Calculated properties

Formula & Symmetry & System & Theory & Result \\
\hline
pyrochlore Pb2Gd2O7 & - & neutral V_{O}, oxygen-rich environment & DFT-r2SCAN & ΔEf 2.11 eV \\
Y4ON3 & R-3m, no. 166 & - & r2SCAN+rVV10 & γ (most stable face and termination) 1.39 J/m2; WF of the most easily formed facet in its most stable termination 2.51 eV \\